[scalar-relativistic MP2] isolated neutral Ca–Hf diatomic system, lowest state found, E(AB) − E(A) − E(B) (remark: not checked against measurements; lacks spin-orbit coupling, which matters here): interaction energy (1.6 Å apart) = 12.57 eV, interaction energy (1.8 Å apart) = 6.350 eV, interaction energy (2 Å apart) = 3.749 eV, interaction energy (2.2 Å apart) = 2.029 eV, interaction energy (2.4 Å apart) = 1.025 eV, interaction energy (2.6 Å apart) = 0.634 eV
[transition-state theory on HSE06-D3(BJ)//r2SCAN+rVV10] hydroxylated α-cristobalite SiO₂(101) (4.9 OH/nm², single silanols), etch step (*O)3HfF + H2O(g) → (*O)2HfF(OH)···*OH (H2O adding across the Hf-O back bond; Hf in place of the reacting Si atom), 1.63 nm² surface cell (remark: r2SCAN+rVV10 missed its lab check on barriers): log10 of the rate of crossing the barrier in s⁻¹ (from the gas at 1 Torr, per free site, 250 °C) = 4.0, log10 of the rate of crossing the barrier in s⁻¹ (from the gas at 1 Torr, per free site, 600 °C) = 3.4, log10 of the rate constant of crossing the barrier in s⁻¹ (from the adsorbed state, 25 °C) = 0.6, log10 of the rate constant of crossing the barrier in s⁻¹ (from the adsorbed state, 250 °C) = 6.0, log10 of the rate constant of crossing the barrier in s⁻¹ (from the adsorbed state, 600 °C) = 8.9
[ωB97M-V/SMD//B3LYP-D4] intermediate in the aqueous cleavage of the Ge-Ge bond of Ge(GeH3)2(OH)-GeH3 (a cluster model of germanium) by water, 3 further explicit waters, in pure water, direct path with no adduct; at this point: with the bond broken and a new group on the center: intrinsic atomic orbital charge on the central Ge = 0.86 e, intrinsic atomic orbital charge on the leaving Ge = -0.30 e
[rev-vdW-DF2] surface reaction (CH₃)₃CNH(ads) → (CH₃)₃CN(ads) + H(ads) on the Mo/N-terminated (001) plane of β-Mo₂N (remark: this method missed its lab check): activation barrier from the adsorbed reactant = 0.98 eV
[DFT (LDA)] AlN (wurtzite), Ca content 16.7% and Hf content 16.7% of cation sites, (0001) layer biaxially strained by +3%, one Al₃₂Ca₈Hf₈N₄₈ quasirandom cell, no configurational averaging (remark: not checked against measurements): longitudinal sound speed along c at open circuit = 6.84 km/s
[scalar-relativistic r2SCAN] single uncharged magnesium atom in free space, lowest-energy spin-unrestricted solution found: net number of unpaired spins = 0.00, highest occupied orbital energy = -4.82 eV
[B2GP-PLYP-D3(BJ)//ωB97X-D3(BJ)] gas-phase dissociative electron attachment e⁻ + TiCp(NH2)2 → Ti(NH2)2⁻ + Cp (remark: not checked against measurements; spin-contaminated): thermochemical threshold energy at 0 K = 4.05 eV
[HISS] O vacancy with added NH near the interface of amorphous SiO₂ on amorphous InGaZnO₄, a-SiO₂ side of interface 1, d = 5.6 Å (remark: one site in one model; not checked against measurements): passivation reaction energy (negative if exothermic) exchanging atoms with N2 molecules and H2 molecules (Fermi level at mid-gap of amorphous InGaZnO4) = 1.29 eV, passivation reaction energy (negative if exothermic) from NH3, releasing H2 (Fermi level at mid-gap of amorphous InGaZnO4) = 2.51 eV
[HSE06 (partly with r2SCAN force constants) + T-matrix and Boltzmann transport] cubic indium arsenide [F-43m], Hf_In center, BTE-RTA, T = 300 K, q = +1, n_def = 1e20 cm⁻³, carrier-phonon scattering not included (remark: the same calculation in r2SCAN missed its lab check on dopants that give free carriers; the defect's scattering is probably a little low): phonon frequency (below which 50% of the heat is carried) = 1.0 THz, phonon mean free path (below which 50% of the heat is carried) = 340 nm
[CCSD(T)//ωB97X-D3(BJ)] the gas-phase dissociation 1-C6H12 → CH2CHCH2CH2CH2 + CH3, parent molecule: 1-hexene (remark: not checked against measurements): bond dissociation energy at 0 K = 3.77 eV
[LDA on r2SCAN+rVV10 geometries] substrate-free Hf₀.₅Zr₀.₅O₂ film 4 cation layers thick, cut parallel to the (010) plane of the monoclinic P21/c crystal, clean surfaces, Hf and Zr occupying alternate lattice planes (remark: not checked against measurements; the film left that phase as it relaxed, and what it became depends on the search): excess energy per surface area (mean of both faces, relative to the crystal) = 1.473 J/m², energy relative to the bulk monoclinic (P21/c) phase = 610.4 meV per cation, magnitude of the difference between its faces' vacuum levels = 0.00 eV
[DFT-r2SCAN] amorphous In-Ga mixed oxide with a molar In-to-Ga ratio of 1:5, O atom (of a hydroxyl; neighbours Ga at 1.88 Å (which has 5 O), Ga at 1.95 Å (6 O); H at 1.004 Å; 1.0 Å from the defect) at interstitial H (charge -1; as a hydroxyl; nearest metals Ga at 2.3 Å, Ga at 2.4 Å, In at 2.6 Å, Ga at 2.8 Å and Ga at 3.0 Å) (remark: not checked against measurements; a learned potential made the glass; metals trap two of the electrons, and in HSE06 such forms are almost never as stable as charge +1; without the cell's charged background, about 0.2 eV higher per unit of positive charge; with the core hole its sign may differ): initial-state O 1s binding-energy shift (relative to its element's mean in the defect-free film) = 0.02 eV, initial-state O 1s binding-energy shift (relative to the same atom without the defect) = 0.09 eV
[harmonic transition-state theory on optB88-vdW//rev-vdW-DF2] the reaction SiH4* + Br* → SiH3* + HBr* on Si-terminated Mo3Si(110) (remark: the same calculation in rev-vdW-DF2 missed its lab check on barriers): log10 of the forward rate constant in s⁻¹ (200 °C, per site at unit coverages) = -1.1, log10 of the forward rate constant in s⁻¹ (300 °C, per site at unit coverages) = 1.4, log10 of the forward rate constant in s⁻¹ (400 °C, per site at unit coverages) = 3.1, log10 of the backward rate constant in s⁻¹ (300 °C, per site at unit coverages) = 10.5
[LAK on r2SCAN geometries] a-InGaZnO₄ at a low density of 5.24 g/cm³, O atom (bonded to 1 In and 2 Zn; 3.56 Å from the defect) at interstitial H (charge -1; as a hydroxyl; nearest metals Ga at 2.5 Å, Ga at 2.7 Å, In at 2.7 Å, Ga at 3.3 Å and Zn at 3.3 Å) (remark: such values missed their lab check; a learned potential made the glass; metals trap two of the electrons, and in HSE06 such forms are almost never as stable as charge +1; includes a lasting rearrangement of the glass): quadrupole coupling C_Q of ¹⁷O = 3.43 MHz
[rev-vdW-DF2] NH2 adsorbed on Rh(111) precovered with 9.9 O per nm², 1.01 nm² cell (remark: the layer rearranges into a higher form than its reference, and a lower one may exist; the search may have missed a lower arrangement of the layer): net Bader charge on the adsorbate = -0.11 e, work function change on adsorption = -0.66 eV, highest harmonic wavenumber of the adsorbate = 3420 cm-1
[r2SCAN + SOC] epsilon-InNi (remark: not checked against measurements): electron-phonon coupling constant λ = 0.184, transport electron-phonon coupling constant λ_tr (along a) = 0.201, transport electron-phonon coupling constant λ_tr (along c) = 0.192, logarithmic average phonon energy ω_log = 15.3 meV
[r2SCAN-D4//ωB97X-D3(BJ)] gas-phase electron-impact dissociative ionization e + C₅F₁₀O → (CF₃)₂CFC(O)CF₂⁺ + F + 2e, parent molecule: perfluoro(3-methyl-2-butanone): thermochemical threshold energy at 0 K = 13.98 eV
[DFT-HSE06] wurtzite gallium nitride [P6₃mc], Cr_Ga center, charge 0, spin 3/2, about C1 symmetry, nucleus: Ga with 4 N at 1.94 to 1.96 Å, 3.16 Å from the atom with the most spin (remark: the isotropic part lacks core polarization): principal ⁶⁹Ga hyperfine value (smallest in size) = 16.4 MHz, principal ⁶⁹Ga hyperfine value (middle in size) = 16.6 MHz, principal ⁶⁹Ga hyperfine value (largest in size) = 19.7 MHz
[DFT-r2SCAN] amorphous InGaZnO_x (In/Ga/Zn molar ratio 1/3/6), O atom (bonded to 1 Ga and 3 Zn; 2.61 Å from the defect) at interstitial H (charge -1; as H on metal; nearest metals Zn at 1.6 Å, Zn at 1.7 Å, Ga at 2.3 Å, Zn at 2.8 Å and In at 3.1 Å) (remark: not checked against measurements; a learned potential made the glass; usually not the lowest form at this charge; without the cell's charged background, about 0.2 eV higher per unit of positive charge; with the core hole its sign may differ): initial-state O 1s binding-energy shift (relative to its element's mean in the defect-free film) = -0.27 eV, initial-state O 1s binding-energy shift (relative to the same atom without the defect) = -0.32 eV
[RPBE on rescaled r2SCAN geometries] Ni3Si [Pm-3m], H trapped at a vacancy of Si, H next to 3 Ni (remark: not checked against measurements): binding energy of interstitial H to the vacancy (positive if they attract, without zero-point energy) = 0.29 eV, binding energy of interstitial H to the vacancy (positive if they attract, with zero-point energy from r2SCAN) = 0.28 eV
[ωB97M-V//ωB97X-D3(BJ)] dissociation of IrOBr₂⁻ into IrOBr⁻ and Br in the gas phase (remark: not checked against measurements; includes a large, rough spin-orbit shift; a ground state's spin is unsure): dissociation energy at 0 K = 2.73 eV
[ωB97M-V//ωB97X-D3(BJ)] gas-phase ligand exchange between SiH₃N(CH₃)₂ and BCl₃ to form SiH₂ClN(CH₃)₂ and BHCl₂ (remark: not checked against measurements): activation enthalpy at 298 K (from separated reactants, singlet path) = 39.5 kJ/mol
[ωB97M-V/SMD//B3LYP-D4] aqueous oxidation of the Si-C bond of SiF3-CH3 (a cluster model of a low-k organosilicate) by HO2⁻, 3 extra explicit H2O, [etchant] = 1 M, multistep oxidation pathway (remark: this method missed its lab check; B3LYP-D4 and ωB97M-V disagree, so the saddle may be misplaced; probably too high, as this functional overestimates saddles with a long O-O bond): gas-phase electronic part of the Gibbs energy barrier at 25 °C = 181.6 kJ/mol, continuum solvation part of the Gibbs energy barrier at 25 °C = -24.5 kJ/mol, zero-point part of the Gibbs energy barrier at 25 °C = -15.9 kJ/mol, thermal enthalpy part of the Gibbs energy barrier at 25 °C = 5.5 kJ/mol, entropic (-TΔS) part of the Gibbs energy barrier at 25 °C = -12.0 kJ/mol
[r2SCAN ΔSCF on r2SCAN+rVV10 geometries] bare Al(111) surface, surface Al atom (bonded to 6 Al, and to Br of the adsorbate; 0.3 Å above the adsorbate-free surface's top heavy atom) beside reacted HBr (split into Br (on Al) and H (on Al)), θ = 0.91 nm⁻² (remark: its lab check passed, but had no case like this; other products may be lower): core-level Al 2p3/2 binding energy (from the Fermi level, calibrated to one measured line) = 72.97 eV, core-level Al 2p3/2 binding-energy shift (relative to the substrate's own line) = 0.32 eV, initial-state part of the Al 2p3/2 shift (relative to the substrate's own line) = 0.28 eV, final-state (screening) part of the Al 2p3/2 shift (relative to the substrate's own line) = 0.04 eV